Computed values

- La4PTe3 [Cmmm, no. 65]: r2SCAN+rVV10 CIE L* 51, CIELAB a* -8, CIELAB b* -8, C*_ab 11